compound  space group  case  functional  Sb Bader charge [e]  Sb magnetic moment [Bohr magnetons]  trace of the relaxation volume tensor [Å³]  d_min(Sb-Hf) [angstrom]  d_min(Sb-N) [angstrom]
hafnium nitride  Fm3̄m  single additional Sb atom, having replaced one N by kick-out, that N pushed off its site  DFT (r2SCAN)  -1.44  0  38.7  2.54  3.15